First-principles data

pristine (110) facet of GaP, reaction Sb(CH3)3(g) → Sb(CH3)2* + CH3* (dissociative adsorption; Sb(CH3)2 goes to the P atom and CH3 to the Ga atom) at two bonded surface atoms (bare Ga and bare P), 1.25 nm² surface cell
functional: r2SCAN+rVV10
remark: charges from the smooth valence density
AIM charge of the reacting P atom in the transition structure: -0.87 e
AIM charge of the reacting Ga atom in the transition structure: 0.95 e
AIM charge of the reacting Sb atom in the transition structure: 1.13 e
AIM charge of the reacting C atom in the transition structure: -0.41 e